Calculated properties

Task: estimate the DFT (r2SCAN) result for SrReO4 (space group P21/c).
Answer: shear modulus 35 GPa and Young's modulus 87 GPa

Q: What does optB86b-vdW give for GaClF2 (space group P4/ncc)?
A: The net magnetic moment is 0.00 μB/atom.

Q: What does r2SCAN+rVV10 give for the (110) surface of Y2C2Te (space group Cmcm)?
A: The surface energy is 1.07 J/m2.

Q: What does DFT (r2SCAN) give for ordered PtSn0.25Si0.75 (space group P21)?
A: The net magnetic moment is 0.00 μB/atom.

Q: What does hybrid DFT (HSE06) give for Zr2SnO5 (space group C2/c)?
A: The net magnetic moment is 0.00 μB/atom.

Task: estimate the r2SCAN+U result for AgTaO3 (space group R-3c).
Answer: shear modulus 81 GPa and Young's modulus 214 GPa

Q: What does r2SCAN+rVV10 give for Ag2BeSiSe4 (space group Pc)?
A: The formation energy is -0.46 eV/atom.

Task: estimate the rev-vdW-DF2 result for Cs2Th2As3 (space group P-3m1).
Answer: barrier to sliding 0.02 meV/Å² and barrier to sliding, at the harder gap if there are two 0.02 meV/Å²